HSE06 on r2SCAN+rVV10 geometries predicts that a van der Waals stack of 4 WS₂ monolayers in the order AbA, BcB, CaC, BcB (stacking listed bottom to top, anions in uppercase) (remark: not checked against measurements) has an electrostatic potential offset of layer 2 relative to layer 1 (averaged over each layer's atoms, layers labelled from the bottom) of -41.9 mV, an electrostatic potential offset of layer 3 relative to layer 2 (averaged over each layer's atoms, layers labelled from the bottom) of -48.8 mV and an electrostatic potential offset of layer 4 relative to layer 3 (averaged over each layer's atoms, layers labelled from the bottom) of 41.4 mV.
HSE06 on r2SCAN+rVV10 geometries gives a 5-layer stack of BN in Ab Ba Ac Ca Ac stacking (stacking listed bottom to top, anions in uppercase) (remark: not checked against measurements) an electrostatic potential offset of layer 2 relative to layer 1 (averaged over each layer's atoms, layers labelled from the bottom) of 23.2 mV, an electrostatic potential offset of layer 3 relative to layer 2 (averaged over each layer's atoms, layers labelled from the bottom) of 115.1 mV, an electrostatic potential offset of layer 4 relative to layer 3 (averaged over each layer's atoms, layers labelled from the bottom) of 2.5 mV and an electrostatic potential offset of layer 5 relative to layer 4 (averaged over each layer's atoms, layers labelled from the bottom) of -21.9 mV.
r2SCAN+rVV10 predicts that a stack of 7 WSe₂ monolayers arranged as AbA BcB CaC AbA BcB CaC AbA (stacking listed bottom to top, anions in uppercase) (remark: not checked against measurements) has an electrostatic potential offset of layer 2 relative to layer 1 (averaged over each layer's atoms, layers labelled from the bottom) of -40.4 mV, a number of electrons transferred per unit area from layer 1 to layer 2 above it of 1.35 ×10¹² cm⁻², an electrostatic potential offset of layer 3 relative to layer 2 (averaged over each layer's atoms, layers labelled from the bottom) of -49.1 mV, a number of electrons transferred per unit area from layer 2 to layer 3 above it of 1.46 ×10¹² cm⁻², an electrostatic potential offset of layer 4 relative to layer 3 (averaged over each layer's atoms, layers labelled from the bottom) of -49.6 mV and a number of electrons transferred per unit area from layer 3 to layer 4 above it of 1.47 ×10¹² cm⁻².
HSE06 on r2SCAN+rVV10 geometries gives a 5-layer stack of MoS2 in AbA BcB CaC AcA CbC stacking (stacking listed bottom to top, anions in uppercase) (remark: not checked against measurements) an electrostatic potential offset of layer 2 relative to layer 1 (averaged over each layer's atoms, layers labelled from the bottom) of -43.4 mV, an electrostatic potential offset of layer 3 relative to layer 2 (averaged over each layer's atoms, layers labelled from the bottom) of -51.9 mV, an electrostatic potential offset of layer 4 relative to layer 3 (averaged over each layer's atoms, layers labelled from the bottom) of -1.1 mV and an electrostatic potential offset of layer 5 relative to layer 4 (averaged over each layer's atoms, layers labelled from the bottom) of -56.2 mV.
optB86b-vdW predicts that 3-layer H-MoTe₂ with AbA CaC AbA stacking (stacking listed bottom to top, anions in uppercase) (remark: not checked against measurements) has an electrostatic potential offset of layer 2 relative to layer 1 (averaged over each layer's atoms, layers labelled from the bottom) of 60.5 mV and an electrostatic potential offset of layer 3 relative to layer 2 (averaged over each layer's atoms, layers labelled from the bottom) of -60.5 mV.
rev-vdW-DF2 with spin-orbit coupling predicts that 4L-MoSe₂ in the AbA/CaC/BcB/CbC configuration (stacking listed bottom to top, anions in uppercase) (remark: not checked against measurements) has an electrostatic potential offset of layer 2 relative to layer 1 (averaged over each layer's atoms, layers labelled from the bottom) of 63.4 mV, an electrostatic potential offset of layer 3 relative to layer 2 (averaged over each layer's atoms, layers labelled from the bottom) of 53.2 mV and an electrostatic potential offset of layer 4 relative to layer 3 (averaged over each layer's atoms, layers labelled from the bottom) of -9.0 mV.